TiPtTe4 (P2/m) by SevenNet-l3i5 (machine-learned potential) (remark: doubtful: it includes the strain energy of another functional's geometry) -> ΔH_f -0.52 eV/atom
NiPtSe2 (P-3m1, No. 164) by GGA-PBEsol (remark: doubtful: it includes the strain energy of another functional's geometry) -> ΔH_f -0.15 eV/atom
ordered W0.25Mo0.75N (C2/m, No. 12) by r²SCAN -> ΔH_f -0.44 eV/atom
SnSi4C3Ge2 (R3m, No. 160) by rev-vdW-DF2 -> ΔH_f 0.10 eV/atom